arsenic vacancy (V_As) close to the interface of gallium-terminated GaAs(001) with HfO2, site 7.6 Å inside GaAs from interface 1, where the upper (001) face of GaAs, terminated by cations, meets HfO2, with 4 Ga nearest neighbours by HSE06 (remark: one site in one model; this method missed its lab check) => E(+1/-1) − EV, with EV of GaAs 0.60 eV, thermodynamic transition level (+1/-1), energy below the conduction band edge of GaAs 0.65 eV, Fermi level above the amorphous HfO2 VBM at which charge states +1 and -1 have equal formation energy 2.75 eV, Ec − E(+1/-1), amorphous HfO2 2.80 eV
arsenic vacancy (V_As) close to the interface of gallium-terminated GaAs(001) with Al2O3, site 7.6 Å inside GaAs from interface 1, where the upper (001) face of GaAs, terminated by cations, meets Al2O3, with 4 Ga nearest neighbours by HISS (remark: one site in one model; the defect moves or rebonds away from this site; not converged with the cell's size; the same calculation in HSE06 missed its lab check) => E(-1/-3) − EV, with EV of GaAs 1.03 eV
interstitial H near the pseudomorphic In0.5Ga0.5P/GaAs(001) interface, 5.3 Å into In0.5Ga0.5P from interface 1, bonded to 1 P in charge state +1 and to 1 Ga in charge state -1 by r2SCAN (remark: one site in one model; its depth differs with its charge; the same calculation in HSE06 missed its lab check) => E(+1/-1) − EV, with EV of GaAs 0.63 eV